DFT results

[PET-OMAD-S (machine-learned potential)] CdZnS2 [P3m1], (11-20) surface plane, film 7.9 angstroms in thickness: surface energy = 0.4 J/m²